Computed values

At the r2SCAN level, the Hf_Si point defect near the HfO2/Si(001) interface (2.7 Å into the Si from interface 2, the lower (001) face of Si against HfO2, at a site bonded to 4 Si, Fermi level at the VBM of Si, against hcp Hf and Si) (remark: one site in one model; includes a wider rearrangement of the stack; its depth differs with its charge; not checked against measurements) shows a formation energy (charge +2) of 2.64 eV.
According to HSE06 on r2SCAN+rVV10 geometries, vacancy-compensated Ca-doped Pca2₁ Hf0.5Zr0.5O2, Ca on 6.25% of cation sites and vacancies on 3.12% of O sites ((001) film with εxx = εyy = 0% in the film plane, one Hf15Zr15Ca2O62 SQS supercell, homogeneous reversal via space group Pbcm, O atoms traversing the cation planes) has a calculated band gap (at the transition state) of 4.94 eV.
At the rev-vdW-DF2 level, an antiparallel bilayer of H-WTe2 in AbA AcA stacking (stacking listed bottom to top, anions in uppercase) (remark: not checked against measurements; sensitive to the choice of valence shells) shows an energy relative to AbA BaB stacking of 101.59 meV per unit cell and an interlayer spacing between the facing atomic planes of 4.140 Å.
At the HSE06 level, H_i in a-In-La-O (In:La = 5:1) (average over sites) (remark: a learned potential made the glass; not checked against measurements) shows a lowest single-hop barrier (charge +1, the proton moves to another O) of 0.65 eV and a lowest single-hop barrier (charge -1, H moves among the metals) of 0.57 eV.
According to rev-vdW-DF2, the reaction AlH3* + CuI* → AlH3I* + Cu* on Al/Cu-terminated η2-CuAl(001) (axes b < c < a) (remark: this method puts whole depositions too far uphill) has a reaction energy (each species adsorbed separately) of 0.30 eV.
At the HSE06 level, V_O in amorphous In-W-Zn-O (In:W:Zn = 3:1:2 at. ratio) (remark: a learned potential made the glass; not checked against measurements) shows a standard deviation over sites of the lowest single-hop barrier (charge +2, the vacancy moves) of 0.31 eV.
According to HSE06+D3(BJ) + transition-state theory with a kT/h prefactor, an O vacancy near the interface of amorphous HfO2 on monolayer MoS2 (2.1 Å into the amorphous HfO2 from interface 1, total charge +2, reaction: H in the O vacancy + H on a nearby anion → the vacancy + H2) (remark: one path at one site in one model; not checked against measurements) has a log10 of the zero-point-corrected forward rate per second (at 125 °C) of 6.0, a log10 of the zero-point-corrected forward rate per second (at 400 °C) of 9.1, a log10 of the zero-point-corrected reverse rate per second (at 125 °C) of 10.3 and a log10 of the zero-point-corrected reverse rate per second (at 400 °C) of 11.6.
According to PBE0-D3(BJ)//ωB97X-D3(BJ), the gas-phase abstraction pathway from Al(CH3)2Cl + F to Al(CH2)(CH3)Cl + HF (remark: the same calculation in ωB97M-V missed its lab check on activation energies; the saddle lies below the separated products) has an activation enthalpy at 298 K (from separated reactants, doublet path) of -185.7 kJ/mol.
According to r2SCAN+rVV10, one H2 molecule in vitreous Hf2Si2O5N2 (at one cell's bottleneck, in a ring of 1 Hf, 5 Si, 4 N and 2 O atoms, centred 1.98 Å from the nearest atom of the undisturbed glass, closest contact H to O 2.15 Å, at the transition state) (remark: a learned potential made the glass) has a harmonic wavenumber of the guest with the glass held still (highest mode) of 4530 cm-1, a harmonic wavenumber of the guest with the glass held still (2nd highest mode) of 890 cm-1, a harmonic wavenumber of the guest with the glass held still (3rd highest mode) of 690 cm-1, a harmonic wavenumber of the guest with the glass held still (4th highest mode) of 450 cm-1 and a harmonic wavenumber of the guest with the glass held still (5th highest mode) of 170 cm-1.
According to RPBE//r2SCAN+rVV10, the reaction O-SnI3* + H2O → O-SnI2(OH)* + HI (co-reactant's ligand exchange; following O-H* + SnI4 → O-SnI3* + HI; the grafted Sn is bonded to one O of the surface) on hydroxylated α-cristobalite SiO2(101) (single silanols, 4.9 OH/nm²) (1.63 nm² supercell) (remark: not checked against measurements) has an adsorption energy before reaction (negative if bound) of -0.19 eV, a reaction energy (from the separated reactants to the separated products) of 0.63 eV, a reaction energy (from the separated reactants to the adsorbed products, before desorption) of 0.65 eV and a desorption energy of the gaseous product of -0.02 eV.
According to r2SCAN molecular dynamics, a primary knock-on tungsten atom in WSe2 (2H, PKA with 6 Se neighbours, 150 atoms, T = 0 K, r2SCAN+rVV10 lattice, direction [1 -0.71 -0.29 -0.73], 24° from the closest bond vector, passing 1.0 Å from the Se atom 2.3 Å ahead, one run with E_PKA = 27.1 eV) has a kinetic energy of the struck atom (at 1062.2 fs) of 0.57 eV.
According to RPBE//r2SCAN+rVV10, the etch step (*N)(*O)2Si(NH2) + HF(g) + HF(g) → (*O)2SiF(NH2) + *NH + HF(g) (HF breaking the Si-N back bond, with a second HF as the proton's relay) on a-Si2N2O with coverages of 1.7 nm⁻² for NH2, 3.4 nm⁻² for OH and 3.4 nm⁻² for NH (Si site with initial bond lengths Si-O 1.63, 1.64 Å and Si-N 1.71, 1.72 Å, breaking the 1.72 Å bond, 1.18 nm² cell) (remark: r2SCAN+rVV10 missed its lab check on barriers; a higher saddle may lie on the way; its edge-sharing tetrahedra may be unusually reactive; one patch of a glass that a learned potential made; one site of one small amorphous model; the saddle covers only part of the step; the surface is metastable, as it has a lower form) has an activation barrier (from the adsorbed state) of 1.00 eV, a transition-state energy (relative to the separated reactants) of -0.02 eV, a reverse barrier (from an intermediate) of 0.42 eV and an overall barrier (largest rise from any state to a later one, desorption included) of 1.00 eV.
At the r2SCAN+rVV10 on rescaled rev-vdW-DF2 geometries level, a single iridium solute atom on a substitutional site 4.6 Å below the (10-10) surface of ruthenium (remark: the same calculation in rev-vdW-DF2 missed its lab check on pure metals) shows a substitution energy (Ir taken from solid Ir, Ru returned to solid Ru) of -0.25 eV.
According to optB86b-vdW, 5L MoS2 with AbA/CaC/BcB/AbA/BaB stacking (stacking listed bottom to top, anions in uppercase) (remark: not checked against measurements; this method probably binds layers somewhat too strongly) has an interlayer binding energy (per interface) of 25.26 meV/Å².
According to rev-vdW-DF2//r2SCAN+rVV10, the etch step (*Si)2SiF2 + Cl2(g) → (*Si)SiClF2 + *SiCl (Cl2 breaking the Si-Si back bond; once the site has reacted with 1 F2) on silicon (100) surface in the 2×1 reconstruction with one fluorine atom at each end of every dimer (1.18 nm² surface cell) (remark: not checked against measurements) has an adsorption energy before reaction (negative if bound) of -0.21 eV and a reaction energy (from the separated reactants to the product, at the best site found) of -2.57 eV.
At the r2SCAN level, an O atom (bonded to 1 Ga and 2 Zn at 1.81 to 1.94 Å) in a-In–Ga–Zn–O with cation ratio In:Ga:Zn = 1:3:6 (melt-quench model no. 5, without defects) (remark: such values missed their lab check; a learned potential made the glass) shows a quadrupole coupling C_Q of ¹⁷O of 5.42 MHz and a field-gradient asymmetry η of 0.22.
At the LAK on r2SCAN geometries level, an In atom (bonded to 6 O; 3.59 Å from the defect) at an O vacancy (charge +2; the missing O was bonded to 4 Zn; nearest metals Zn at 2.2 Å, Zn at 2.2 Å, Zn at 2.3 Å, Zn at 2.6 Å and In at 2.9 Å) in amorphous In-Zn oxide (In:Zn = 1:5) (remark: such values missed their lab check, which had only other elements; a learned potential made the glass) shows a quadrupole coupling C_Q of ¹¹⁵In of -111 MHz.
At the r2SCAN+rVV10 level, the ligand transfer F* + HfCl4 → Cl* + HfFCl3, which hands Cl to a top La atom (originally bonded to 9 F) on LaF3(0001) (1.33 nm² cell) (remark: this method missed its lab check on barriers; a higher saddle may lie on the way; a lower path may exist) shows an activation barrier (from the adsorbed state) of 0.56 eV, a transition-state energy (relative to the separated reactants) of -1.49 eV, a reverse barrier (from the adsorbed products) of 0.66 eV and an overall barrier (largest rise from any state to a later one, desorption included) of 1.81 eV.
According to rev-vdW-DF2, the reaction Ir(acac)3* → Ir(CH3C(O)CC(CH3)O)(acac)2* + H* on Ir(211) precovered with 4.4 Al per nm² (1.82 nm² cell, acac: acetylacetonate) (remark: this method missed its lab check on clean surfaces' barriers) has an activation barrier from the adsorbed reactant of 0.33 eV and an energy of the transition state relative to the gas-phase reactant of -2.64 eV.
At the HSE06 ΔSCF on r2SCAN+rVV10 geometries level, an Al atom (bonded to O and 2 C, and to F of the surface) of intact adsorbed AlMe2(OiPr) on F-terminated amorphous Al2O3 (7.2 F nm⁻²) (0.90 nm⁻² coverage) (remark: not checked against measurements; one small patch, and a learned potential made the glass; the surface is metastable, as it has a lower form; a bond of the surface opens) shows a core-level Al 2p3/2 binding-energy shift (relative to Al bonded to O and 2 C in gaseous AlMe2(OiPr)) of 0.42 eV.
At the B2GP-PLYP-D3(BJ)//ωB97X-D3(BJ) level, gaseous CuBr (name: copper monobromide) (remark: this method's mean absolute error is over its lab check's limit) shows an adiabatic electron affinity of 1.35 eV.
At the TASK level, an O vacancy near the interface of amorphous SiO2 on monolayer MoS2 (3.2 Å from interface 2 in a-SiO2, coordinated by 2 Si) (remark: one site in one model; not converged with the cell's size; the same calculation in HSE06 missed its lab check) shows an effective correlation energy U (charge +1) of -1.13 eV.
At the r2SCAN-D4/SMD//B3LYP-D4 level, oxidation of Si(SiH3)2F-H at its Si-H bond by H2O2 with added HCl in aqueous solution (cluster model of Si) (3 extra explicit H2O, preassociated etchant at 1 mol/L, multistep oxidation) (remark: this method missed its lab check) shows a Gibbs energy barrier at 25 °C (largest rise from the reactants or any minimum reached first) of 75.6 kJ/mol and a log10 of the Eyring rate per bond in s⁻¹ (25 °C, 1 mol/L of preassociated etchant) of -0.5.
According to r2SCAN, silver interstitial in amorphous Si4O5N2 (net charge 0, mean of per-cell minimum-energy sites) (remark: this method missed its lab check; a learned potential made the glass; charge or spin leaves the guest in some cells) has a distance from Ag to its nearest atom of 2.16 Å.